PET-OMat-S (machine-learned potential) predicts that InAlBP₃ (Cm, no. 8) has an incompressibility of 89 GPa.
SevenNet-l3i5 (machine-learned potential) gives GaSn₂Bi (I-42d, no. 122) an incompressibility of 28 GPa.
Experimentally, CaN6 (Fddd) has a bulk modulus of 31 GPa. r2SCAN predicts that CaN₆ (Fddd, no. 70) has an incompressibility of 52 GPa.
PET-MAD-S 1.6 (machine-learned potential) gives Y₈C₃NSe₄ (R-3m, no. 166) an incompressibility of 95 GPa.